Calculated properties

At the r2SCAN level, skutterudite LaOs4As12 shows a real part of the relative permittivity at 633 nm of 20 and an imaginary part of the dielectric constant at a wavelength of 633 nm of 13. At the r²SCAN+rVV10 level, Sn3Te2S (Immm) shows a real part of the relative permittivity at 633 nm of -1.1 and an imaginary part of the dielectric constant at a wavelength of 633 nm of 51. According to r2SCAN, ZrTiTe (Pnma) has a real part of the relative permittivity at 633 nm of 1.1 and an imaginary part of the dielectric constant at a wavelength of 633 nm of 21. At the r2SCAN level, Au3GaSb (P21/m) shows a real part of the relative permittivity at 633 nm of -7.1 and an imaginary part of the dielectric constant at a wavelength of 633 nm of 19. According to r²SCAN+rVV10, Sn6As2Se3S (C2/m) has a real part of the relative permittivity at 633 nm of 15 and an imaginary part of the dielectric constant at a wavelength of 633 nm of 49. According to r²SCAN+rVV10, La4AsPS2 (P2/m) has a real part of the relative permittivity at 633 nm of 4.8 and an imaginary part of the dielectric constant at a wavelength of 633 nm of 0.94. According to r2SCAN, Y2Ta3Si4 (P21/c) has a real part of the relative permittivity at 633 nm of 4.6 and an imaginary part of the dielectric constant at a wavelength of 633 nm of 19. At the r2SCAN level, TiRhAs (P-62m) shows a real part of the relative permittivity at 633 nm of 7.8 and an imaginary part of the dielectric constant at a wavelength of 633 nm of 19. At the r2SCAN level, Sc8CO3N3 (R-3m) shows a real part of the relative permittivity at 633 nm of 0.84 and an imaginary part of the dielectric constant at a wavelength of 633 nm of 5.0. According to r2SCAN, Pt6CuAl (P4/mmm) has a real part of the relative permittivity at 633 nm of -8.3 and an imaginary part of the dielectric constant at a wavelength of 633 nm of 25. According to r2SCAN, Pd5Cu4Al (P4/mmm) has a real part of the relative permittivity at 633 nm of -10 and an imaginary part of the dielectric constant at a wavelength of 633 nm of 17. According to r2SCAN, MnFeCoSb (F-43m) has a real part of the relative permittivity at 633 nm of 18 and an imaginary part of the dielectric constant at a wavelength of 633 nm of 12. According to r2SCAN, LuPb2 (I4/mmm) has a real part of the relative permittivity at 633 nm of -17 and an imaginary part of the dielectric constant at a wavelength of 633 nm of 22. At the r2SCAN level, TaFeRuIr (Pmmm) shows a real part of the relative permittivity at 633 nm of 13 and an imaginary part of the dielectric constant at a wavelength of 633 nm of 25. According to r²SCAN+rVV10, Ba2Pd4InBi3 (P-4m2) has a real part of the relative permittivity at 633 nm of -6.7 and an imaginary part of the dielectric constant at a wavelength of 633 nm of 9.0. At the r2SCAN level, Y3Sc2S7 (Cm) shows a real part of the relative permittivity at 633 nm of 4.9 and an imaginary part of the dielectric constant at a wavelength of 633 nm of 0.89. According to r2SCAN, Sr2LaRh9 (R-3m) has a real part of the relative permittivity at 633 nm of -11 and an imaginary part of the dielectric constant at a wavelength of 633 nm of 28. According to r2SCAN, LaCuSn3 (Cmmm) has a real part of the relative permittivity at 633 nm of -0.02 and an imaginary part of the dielectric constant at a wavelength of 633 nm of 20. According to r2SCAN, MgIn2 (Immm) has a real part of the relative permittivity at 633 nm of -42 and an imaginary part of the dielectric constant at a wavelength of 633 nm of 22. At the r2SCAN level, BaPdSn4 (Cmcm) shows a real part of the relative permittivity at 633 nm of -14 and an imaginary part of the dielectric constant at a wavelength of 633 nm of 20. At the r2SCAN level, Ni12SiB5 (Immm) shows a real part of the relative permittivity at 633 nm of -6.6 and an imaginary part of the dielectric constant at a wavelength of 633 nm of 20. At the r2SCAN level, MgNiIn (Fddd) shows a real part of the relative permittivity at 633 nm of -3.2 and an imaginary part of the dielectric constant at a wavelength of 633 nm of 18. According to r2SCAN, Ca2La2Ir (P4/mmm) has a real part of the relative permittivity at 633 nm of -3.1 and an imaginary part of the dielectric constant at a wavelength of 633 nm of 17. At the r2SCAN level, Sc6RuIr5 (Cmmm) shows a real part of the relative permittivity at 633 nm of -9.1 and an imaginary part of the dielectric constant at a wavelength of 633 nm of 13. At the r2SCAN level, Nb2V3Si (R-3m) shows a real part of the relative permittivity at 633 nm of 1.5 and an imaginary part of the dielectric constant at a wavelength of 633 nm of 35. At the r²SCAN+U level, Ba2LaFe2O7 (I4/mmm) shows a real part of the relative permittivity at 633 nm of 4.0 and an imaginary part of the dielectric constant at a wavelength of 633 nm of 1.1. According to r2SCAN, Ca2Au7Sn2 (C2/m) has a real part of the relative permittivity at 633 nm of -9.5 and an imaginary part of the dielectric constant at a wavelength of 633 nm of 16. At the r2SCAN level, Sc3TiGa12 (P4/mmm) shows a real part of the relative permittivity at 633 nm of -3.1 and an imaginary part of the dielectric constant at a wavelength of 633 nm of 36. At the r2SCAN level, Ir3Te2Se4 (C2/m) shows a real part of the relative permittivity at 633 nm of 18 and an imaginary part of the dielectric constant at a wavelength of 633 nm of 17. According to r²SCAN+rVV10, RuSn6Bi2 (P-62m) has a real part of the relative permittivity at 633 nm of -7.1 and an imaginary part of the dielectric constant at a wavelength of 633 nm of 32. According to r2SCAN, Ta2PtGa3 (P63/mmc) has a real part of the relative permittivity at 633 nm of 6.9 and an imaginary part of the dielectric constant at a wavelength of 633 nm of 17. According to r2SCAN, YPdSi3 (P2/m) has a real part of the relative permittivity at 633 nm of 5.0 and an imaginary part of the dielectric constant at a wavelength of 633 nm of 18.